Calculated properties

## sphalerite ZnSe, lead replacing zinc, charge state 0
r²SCAN results
remark: such values missed their lab check, which had only other elements
initial-state Se 3d BE shift vs. the perfect crystal (avg. of 4 atoms, 2.9 Å from defect center): -0.28 eV
initial-state Zn 2p BE shift vs. the perfect crystal (avg. of 11 atoms, 4.1 Å from defect center): 0.01 eV
initial-state Se 3d BE shift vs. the perfect crystal (avg. of 4 atoms, 4.7 Å from defect center): 0.04 eV

## zinc-blende Si0.5Ge0.5 in F-43m, no. 216, silver replacing silicon, an ordered alloy, charge 0, spin 1/2, about Cs symmetry, nucleus: Ge with 3 Si at 2.35 to 2.40 Å and 1 Ag at 2.51 Å, 4.02 Å from the atom with the most spin
r2SCAN on HSE06 geometries results
remark: not the lowest state that a search found; not HSE06's ground state; may be spin-contaminated; sensitive to the k-mesh; rough, as it's sensitive to the k-mesh; the isotropic part lacks core polarization
isotropic component of the germanium-73 hyperfine tensor: 40.5 MHz
b(⁷³Ge) (hyperfine tensor with A∥ = a + 2b): 12.2 MHz

## silicon on the hafnium site near the interface of o-Hf0.5Zr0.5O2(100) on a-SiO2, 4.5 Å from interface 1 on the orthorhombic Hf0.5Zr0.5O2 side, site coordinated by 7 O
r²SCAN results
remark: one site in one model; the same calculation in HSE06 missed its lab check
Hubbard U of the defect level, U_eff, with q = -1 as the middle charge state: -0.12 eV

## beta-Si3N4, vacancy–hydrogen defect pair (v(Si)–H(i)), total spin moment of 1 μB in the 0 charge state and 0 μB in the -1 charge state
HSE results
remark: such values missed their lab check
effective vibrational quantum ħΩ at charge 0 along the generalized coordinate Q between charge states 0 and -1: 69 meV
lattice relaxation energy in charge state -1, starting from the relaxed structure of charge state 0: 0.91 eV
Huang-Rhys parameter for charge state -1, from the relaxed geometry of charge state 0: 11
effective vibrational quantum ħΩ at charge -1 along the generalized coordinate Q between charge states 0 and -1: 77 meV
full width at half maximum of the emission band at 0 K for electron capture at charge 0: 0.67 eV

## HfC in Fm-3m, Y migration by the vacancy mechanism, on Hf's site, paired with a vacancy of Hf
PBEsol on r2SCAN geometries results
remark: not checked against measurements
solute–vacancy binding enthalpy at 0 K (positive when the pair is bound): 0.81 eV

## bixbyite In2O3(111) ALD starting surface with 3.4 bridging hydroxyls (OH) per nm², reaction O-H* + SnBr4 → O-SnBr3* + HBr (first ligand exchange), 1.78 nm² surface cell
transition-state theory on r2SCAN+rVV10 results
remark: this method missed its lab check on barriers; a lower path may exist; the products lie above the transition state; the saddle may be that of another motion
log₁₀ of the first-order rate constant for crossing the barrier from an intermediate, in s⁻¹, at 100 °C: -10.4
log₁₀ of the first-order rate constant for crossing the barrier from an intermediate, in s⁻¹, at 200 °C: -5.4
log₁₀ of the first-order rate constant for crossing the barrier from an intermediate, in s⁻¹, at 300 °C: -2.1
log₁₀ of the first-order rate constant for crossing the barrier from an intermediate, in s⁻¹, at 400 °C: 0.2

## rutile SnO2 in P42/mnm, P on O's site, charge +3, P relaxed off the site, like an interstitial beside a vacancy, no free-carrier scattering, 1e20 defects/cm³, averaged over directions
HSE06 (partly with r2SCAN force constants) + T-matrix and Boltzmann transport results
remark: the same calculation in r2SCAN missed its lab check on dopants that give free carriers; the defect's scattering is probably a little low
relative lowering of the 300 K lattice thermal conductivity: 56 %
300 K thermal resistivity rise due to defects: 27 m K/kW

## Ta2N in P-31m, no. 162, interstitial magnesium diffusion
r²SCAN results
remark: not checked against measurements
migration barrier within the (001) plane: 1.16 eV
migration energy for three-dimensional diffusion: 1.20 eV
transition-state solution energy of Mg, highest saddle, vs. elemental bulk Mg: 9.37 eV

## bare monoclinic HfO2(-111), band of the antisymmetric Hf-O stretch of O bonded to three Hf (mixed with the antisymmetric Hf-O stretch of O bonded to two Hf; skeletal bend at Hf bonded to seven O; one mode per cell) at the reacting site after the step HfCl3* → HfCl2* + Cl* (earlier: HfCl4 dissociates at its bond to Cl), 1.3 nm² cell
GGA-PBEsol results
remark: the product may have lower forms
mean bond distance of the stretching bonds: 2.048 Å

## m-ZrO2, carbon–titanium defect pair (C(O)–Ti(Zr)), energetically preferred configuration in each charge state
HSE results
remark: not checked against measurements
relaxation volume of the defect with charge -2, electron chemical potential at the VBM: 2.2 Å3
relaxation volume in charge state -2 with the Fermi level at the conduction band minimum: 3.3 Å3
strain derivative of the defect formation energy, dE_f/dε, for biaxial tension in the (001) plane, q = -2, EF at the VBM: -83 meV/%
strain derivative of the defect formation energy under uniaxial tension along [100], charge state -2, Fermi level at the VBM: -85 meV/%

## bare Rh(111) slab, O atom (in Cl2OW; bonded to W, and to Rh of the surface) of reacted WOCl4 (split into Cl2OW (on Rh) and 2 × Cl (on Rh)), coverage 1.01 × 10¹⁴ cm⁻²
r2SCAN+rVV10 results
remark: other products may be lower
bond distance R(O–W): 1.74 Å
d(O–Rh_surf): 2.20 Å
height h above the top non-H atom of the adsorbate-free slab: 2.2 Å

## the reaction Ir(EtCp)(cod)* → Ir(EtCp)* + cod* on Ir(211) precovered with 7.7 NH per nm², 1.82 nm² cell, cod: 1,5-cyclooctadiene
harmonic transition-state theory on rev-vdW-DF2 results
remark: this method missed its lab check on clean surfaces' barriers; an adsorbed state may be short-lived; the path may rise further; only an estimate, as no saddle converged; may be too fast, as any rise to the separated fragments isn't counted
log10 of the forward rate coefficient in s⁻¹ at 200 °C: -11.9
log10 of the forward rate coefficient in s⁻¹ at 300 °C: -7.5
log10 of the forward rate coefficient in s⁻¹ at 400 °C: -4.4

## amorphous La2Si2O7, one triplet O2 molecule, at one cell's bottleneck, in a ring of 2 La, 2 Si and 4 O atoms, centred 2 Å from the nearest atom of the undisturbed glass, closest contact O to O 2.37 Å
r2SCAN on r2SCAN+rVV10 geometries results
remark: not checked against measurements; a learned potential made the glass; bonds of the glass change; the search can miss sites where the gas takes an electron or reacts; a lower path may be missing
percolation barrier for permeation through the glass, measured from the free gas: 2.09 eV
bottleneck energy of the easiest diffusion path through the glass, relative to the most stable site: 1.68 eV

## dissociation of adsorbed Si2H6 into adsorbed SiH3SiH2 and H on F-covered, Si-terminated tetragonal WSi2(112) (16.9 F nm⁻²), surface cell area 1.24 nm²
rev-vdW-DF2 results
remark: the layer has a lower arrangement that the search missed; the surface itself rearranges; counts from the reactant's rearranged layer; the top may be too high, as its layer is in a higher form than the reactant's; may include a further rebuilding of the surface
Si–H distance in the transition state, breaking bond: 1.88 Å
absolute value of the transition-state imaginary frequency, frozen slab: 685 cm^-1
net QTAIM charge on the adsorbate in the transition state: -0.07 e
zero-point energy correction to the forward activation energy: -0.04 eV

## ScAl in Pm-3m, no. 221, gold replacing scandium
r²SCAN results
Bader charge on Au: -2.16 e
Au site moment, m(Au): 0 μB
V_rel: -4.6 Å3
shortest Au-Al interatomic distance: 2.76 Å
shortest Au-Sc interatomic distance: 3.34 Å

## reaction CO* → C* + O* on Si-terminated Mo3Si(110) precovered with 3.0 CO per nm², surface cell area 1.35 nm²
optB88-vdW//rev-vdW-DF2 results
remark: not checked against measurements
ΔE of reaction with adsorbates at infinite separation: 0.55 eV

## Ti2AlC in P63/mmc, no. 194, N at a vacancy trap on the C sublattice, N coordinated by 6 Ti
PBEsol on rescaled r2SCAN geometries results
remark: not checked against measurements
binding energy of interstitial nitrogen to the vacancy excluding ZPE (positive for attraction): 4.07 eV
trapping energy of interstitial nitrogen at the vacancy (positive if trapping is favourable, including r2SCAN zero-point energy): 4.06 eV

## As vacancy near the heterointerface of In0.5Al0.5As grown pseudomorphically on In0.5Ga0.5As(001), 3.7 Å deep in In0.5Ga0.5As from interface 1, site coordinated by 2 Ga and 2 In
HSE results
remark: one site in one model; not converged with the cell's size; this method missed its lab check
Hubbard U of the defect level, U_eff, with q = 0 as the middle charge state: -0.08 eV
Hubbard U of the defect level, U_eff, with q = -1 as the middle charge state: 0.47 eV

## intermediate in the aqueous oxidation of the Si-Ge bond of SiH(GeH3)2-GeH3 (a cluster model of SiGe) by H2O2 with HF, 3 further explicit waters, etchant at 1 mol/L, its parts already together, multistep oxidation; at this point: adduct
ωB97M-V/SMD//B3LYP-D4 results
WBI of the Si–Ge bond to the leaving group: 0.90
partial charge on the central Si from IAO population analysis: 0.50 e
IAO atomic charge on the departing Ge atom: 0.19 e
Si-O Wiberg bond order (new bond): 0.41

## gaseous SiCl2(NH2), name: amidodichlorosilicon
G0W0@ωB97X-D3(BJ)//ωB97X-D3(BJ) results
remark: not checked against measurements
EB of occupied level 1 (numbered from the HOMO, degenerate levels grouped): 8.5 eV
EB of occupied level 2 (numbered from the HOMO, degenerate levels grouped): 11.0 eV
EB of occupied level 3 (numbered from the HOMO, degenerate levels grouped): 11.4 eV
EB of occupied level 4 (numbered from the HOMO, degenerate levels grouped): 12.0 eV
EB of occupied level 5 (numbered from the HOMO, degenerate levels grouped): 12.4 eV
EB of occupied level 6 (numbered from the HOMO, degenerate levels grouped): 12.6 eV

## nitrogen vacancy near the interface of (1-100)-oriented GaN with SiO2, 6.2 Å into the GaN from interface 1, at a site bonded to 4 Ga, Fermi level at the VBM of GaN, against N2 molecules
r²SCAN results
remark: one site in one model; not checked against measurements
defect formation energy in charge state +3: 2.06 eV
defect formation energy in charge state +2: 1.96 eV
defect formation energy in charge state +1: 1.85 eV
defect formation energy in charge state 0: 4.12 eV
defect formation energy in charge state -1: 6.62 eV

## SnF4(001) slab, reaction Sn* + 4 F* + DME(g) → Sn vacancy + SnF4(DME)(g) (DME = 1,2-dimethoxyethane) at a top Sn atom (originally bonded to 6 F), 1.65 nm² surface cell
rev-vdW-DF2//r2SCAN+rVV10 results
remark: not checked against measurements
overall energy of reaction per atom etched: 1.92 eV

## α-GaN, interstitial molybdenum, charge +3, spin 3/2, about Cs symmetry, nucleus: Mo with 6 N at 2.04 to 2.45 Å and 5 Ga at 2.44 to 2.69 Å, part of the defect and with the most spin
DD-PBE0 on HSE06 geometries results
remark: transition-metal guests' couplings missed their lab check; the orbital term is left out, and may be large
A_iso(⁹⁵Mo): 69.5 MHz
anisotropic ⁹⁵Mo hyperfine constant b (A∥ = a + 2b): -0.95 MHz

## ZnF2(110) with a single ZnF2 unit added, added Zn atom (originally bonded to 5 F) carrying 2 OCH3 (the surface has 2 F fewer), 1.65 nm² surface cell
r2SCAN+rVV10 results
Bader charge of the Zn atom: 1.40 e
Σq_Bader over the ligands: -1.23 e
Zn atom outward displacement: 0.01 Å
shortest surface bond of the Zn atom: 1.94 Å
number of bonds still linking the Zn atom to the surface: 3